Computed values

Ta on Hf's site in HfZrO4 (Pc) (polar orthorhombic phase, Hf and Zr in alternate (001) planes, charge -1, spin 1, about C1 symmetry, nucleus: O with 2 Zr at 2.03 to 2.17 Å and 1 Hf at 2.10 Å, 3.57 Å from the atom with the most spin) was studied in r²SCAN on HSE06 geometries (remark: in a test radical the isotropic part was over 25% off the all-electron value), where its isotropic part of the ¹⁷O hyperfine tensor equals -6.01 MHz and its ¹⁷O dipolar hyperfine coupling T (A∥ = a_iso + 2T) equals -1.18 MHz.
Within r²SCAN on HSE06 geometries, C on O's site next to Mg on Al's site in α-Al2O3 (R-3c) (charge -1, spin 1, about C1 symmetry, nucleus: O with 4 Al at 1.85 to 2.00 Å, 2.66 Å from the atom with the most spin) (remark: in a test radical the isotropic part was over 25% off the all-electron value) is found to have an isotropic part of the ¹⁷O hyperfine tensor of -11.1 MHz and a ¹⁷O dipolar hyperfine coupling T (A∥ = a_iso + 2T) of -3.94 MHz.
Within PBEsol on HSE06 geometries, a lanthanum dopant on a hafnium site paired with a lanthanum dopant on a hafnium site in ferroelectric orthorhombic HfO2 (charge -1, spin 1/2, about C1 symmetry, nucleus: O with 2 Hf at 1.99 to 2.13 Å, 1 O at 2.25 Å and 1 La at 2.58 Å, 2.25 Å from the atom with the most spin) (remark: this charge is never the stable one; the defect's images may have set the spin's place; the electron may be partly the host's own) is found to have an isotropic part of the ¹⁷O hyperfine tensor of -29.3 MHz, a ¹⁷O dipolar hyperfine coupling T (A∥ = a_iso + 2T) of -57.9 MHz, a ¹⁷O NQCC of -5.96 MHz and a ∫(ρ↑ − ρ↓) dV over the atom's Voronoi cell of 0.375 electrons.
Within DFT-HSE06, Mg on Zr's site next to Nb on Zr's site in monoclinic ZrO2 (P21/c) (charge -2, spin 1/2, about C1 symmetry, nucleus: O with 3 Zr at 2.15 to 2.26 Å and 1 Nb at 2.21 Å, 2.21 Å from the atom with the most spin) is found to have an isotropic part of the ¹⁷O hyperfine tensor of 1.32 MHz, a ¹⁷O dipolar hyperfine coupling T (A∥ = a_iso + 2T) of -2.82 MHz, a ¹⁷O NQCC of -0.91 MHz, an asymmetry parameter of the electric-field-gradient (EFG) tensor of 0.50, a ∫(ρ↑ − ρ↓) dV over the atom's Voronoi cell of 0.027 electrons and an integrated p spin density inside the atomic PAW sphere of 0.005 electrons.
A calcium dopant on a gallium site paired with a germanium dopant on a gallium site in monoclinic Ga2O3 (charge +1, spin 1/2, on the Ga site with 4 O at a mean 1.84 Å and the Ga site with 6 O at a mean 2.00 Å, about C1 symmetry, nucleus: O with 3 Ga at 1.85 to 1.96 Å, 2.74 Å from the atom with the most spin) was studied in DD-PBE0 on HSE06 geometries, where its isotropic part of the ¹⁷O hyperfine tensor equals -9.44 MHz, its ¹⁷O dipolar hyperfine coupling T (A∥ = a_iso + 2T) equals -7.52 MHz, its ¹⁷O NQCC equals 6.86 MHz and its ∫(ρ↑ − ρ↓) dV over the atom's Voronoi cell equals 0.040 electrons.